Calculations on the transition state for the gas-phase protolysis reaction SnClI + HI → SnI₂ + HCl (singlet path) with ωB97X-D3(BJ) yield a r(H–Cl) for the bond being formed of 1.73 Å and a Mayer bond index for the forming H-Cl bond of 0.29.
Calculations on the protolytic elimination of HCl from BClI₂ + HI to form BI₃ in the gas phase with ωB97X-D3(BJ) yield a length of the newly formed H–Cl bond in the second product of 1.28 Å and a Mayer bond order of the second product's new hydrogen–chlorine bond of 0.99.
With ωB97X-D3(BJ), we obtain for the protolytic elimination of HCl from SiCl₄ + CH₃CH₂OH to form SiCl₃OCH₂CH₃ in the gas phase a length of the newly formed H–Cl bond in the second product of 1.28 Å and a Mayer bond order of the second product's new hydrogen–chlorine bond of 0.99.
Calculations on the transition state for the protolysis reaction RuCl₄ + (CH₃)₂NNH₂ → Ru(CH₃N(CH₃)NH)Cl₃ + HCl in the gas phase (singlet path) with ωB97X-D3(BJ) yield a r(H–Cl) for the bond being formed of 1.45 Å and a Mayer bond index for the forming H-Cl bond of 0.68.
With ωB97X-D3(BJ), we obtain for the transition state for the gas-phase protolysis reaction Nb(OH)₂Cl₃ + H₂O → Nb(OH)₃Cl₂ + HCl (singlet path) a r(H–Cl) for the bond being formed of 1.40 Å and a Mayer bond index for the forming H-Cl bond of 0.70.
Calculations on the transition state for the gas-phase protolysis reaction Ta(NH₂)₃Cl₂ + NH₃ → Ta(NH₂)₄Cl + HCl (singlet path) with ωB97X-D3(BJ) yield a r(H–Cl) for the bond being formed of 1.41 Å and a Mayer bond index for the forming H-Cl bond of 0.71.
With ωB97X-D3(BJ), we obtain for the reactant complex of the gas-phase protolysis ScCl3 + PH3 → Sc(PH2)Cl2 + HCl (singlet) a H–Cl distance (bond formed in the reaction) of 4.03 Å and a H-Cl MBO (bond formed on reaction) of 0.00.
Calculations on the reactant complex of the gas-phase protolysis NiClF + HF → NiF2 + HCl (triplet) with ωB97X-D3(BJ) yield a H–Cl distance (bond formed in the reaction) of 4.05 Å and a H-Cl MBO (bond formed on reaction) of 0.00.